Compound; Case; Method; Remark; Stable charge with the Fermi level at the VBM of amorphous InGaZnO4 [e]; Stable charge with the Fermi level at the CBM of amorphous InGaZnO4 [e]
O-deficient site (V_O) with added Se close to the a-SiO₂/a-InGaZnO₄ interface; 0.8 Å into the a-InGaZnO₄ from interface 1; TASK; "one site in one model; shallow levels aren't counted; includes a wider rearrangement of the stack; a more oxidized form may be more stable"; 4; 0.00